Simulation summary

formula, symmetry, theory, bulk elastic modulus [GPa]
V6Mo13N20, P-3, DFT-r2SCAN, 352